Mg6Pd2Cu in P-3m1 / HSE06 / density of states within about 0.2 eV of the Fermi level: 0.310 states/eV per atom
Au3Cu intermetallic in I4/mmm, +2.4% biaxial strain in the (100) plane, other dimensions held / r2SCAN / density of states within about 0.2 eV of the Fermi level: 0.278 states/eV per atom / mean Fermi velocity: 11.71 10⁵ m/s / energy relative to the unstrained cell: 16.77 meV/atom / mean in-plane stress, positive in tension: 6.461 GPa
A15 Mo3Sn / vdW-DF-cx / density of states within about 0.2 eV of the Fermi level: 0.602 states/eV per atom
Pd5Al intermetallic in C2/m, on the lattice of Pd5Sn / HISS / density of states within about 0.2 eV of the Fermi level: 0.352 states/eV per atom
Sr2YScNi4Zn2 in C222, on the lattice of Sr2YScPt4Zn2 / AM05 / density of states within about 0.2 eV of the Fermi level: 0.631 states/eV per atom
Nb5Ru intermetallic in P4/mmm / HSE06 / density of states within about 0.2 eV of the Fermi level: 0.677 states/eV per atom
Co4GeSi in P4/mmm, on the lattice of Pt4GeSi / PBEsol / density of states within about 0.2 eV of the Fermi level: 1.853 states/eV per atom / spin polarisation near the Fermi level: -75.90 % / largest spin moment on one atom: 0.919 μB
ZrCr2SiC4 in P3m1, on the lattice of TiCr2SiC4 / PBEsol (remark: doubtful: the average over energy may be far from the value at the Fermi level itself, and can even change the other way) / density of states within about 0.2 eV of the Fermi level: 0.497 states/eV per atom